Computed values

orthorhombic Sr3Cl2F4 (space group Amm2)
functional: HSE06
computed minimum direct band gap: 7.23 eV

MgZn7O8 (space group P3m1)
functional: the study of doping limits (r²SCAN, against HSE06's band edges)
VBM-referenced Fermi energy at the hole-doping limit: 0.18 eV
EC − EF at the n-type doping limit: -1.59 eV

orthorhombic ZnGa2HfN4 (space group Pmn21), point defect Mg_Ga
functional: the study of a defect (r²SCAN, against HSE06's band edges, with one trapped carrier's self-interaction removed)
defect formation energy (DFE) with EF at the center of the band gap, under defect-favoring growth conditions: 1.25 eV

monoclinic ZnGe2S2Br2 (space group Pm)
functional: r²SCAN
formation energy per atom: -0.55 eV atom⁻¹